Calculated properties

Ir2PtAl3 (P4/mmm)
functional: DFT-HSE06
calculated bandgap: 0.00 eV